DFT results

With r²SCAN, we obtain for ordered W₀.₅Mo₀.₅Rh₃ [P6̄m2] a Re(ε) at 633 nm of 12 and an imaginary part of the dielectric constant at a wavelength of 633 nm of 52.

Calculations on Ni₈BP₂ [C2/m] with r²SCAN yield a Re(ε) at 633 nm of -1.1 and an imaginary part of the dielectric constant at a wavelength of 633 nm of 18.

With r²SCAN, we obtain for TaNb₂O₆ [P4₂/mnm] a Re(ε) at 633 nm of 0.39 and an imaginary part of the dielectric constant at a wavelength of 633 nm of 9.6.

With r²SCAN, we obtain for Cu3SeS [Ama2] a Re(ε) at 633 nm of 3.1 and an imaginary part of the dielectric constant at a wavelength of 633 nm of 1.1.

Calculations on Pt₁₂CuIn₃ [P4/mmm] with r²SCAN yield a Re(ε) at 633 nm of -8.3 and an imaginary part of the dielectric constant at a wavelength of 633 nm of 32.

With r²SCAN, we obtain for La₂Ni₃Si [P6₃/mmc] a Re(ε) at 633 nm of 1.3 and an imaginary part of the dielectric constant at a wavelength of 633 nm of 30.

With r²SCAN, we obtain for Y3Ag [P4/mmm] a Re(ε) at 633 nm of -3.6 and an imaginary part of the dielectric constant at a wavelength of 633 nm of 14.

Calculations on NbRhPt₃ [Cmcm] with r²SCAN yield a Re(ε) at 633 nm of 6.5 and an imaginary part of the dielectric constant at a wavelength of 633 nm of 40.